* orthorhombic Sn3SSeTe [Imm2]: DFT (PBEsol) mean atomic volume 27.0 Å^3/atom
* Mg2ZnO3 [P-3m1], +1.2% biaxial strain in the (0001) plane: DFT (PBE) mean atomic volume 10.0 Å^3/atom
* orthorhombic GeSi2 [Imma], pressure: 6 GPa: DFT (PBEsol) mean atomic volume 19.7 Å^3/atom
* rhombohedral ordered GaAl0.5In0.5O3 [R3], pressure: 6 GPa: PET-MAD-S 1.6 (machine-learned potential) mean atomic volume 9.7 Å^3/atom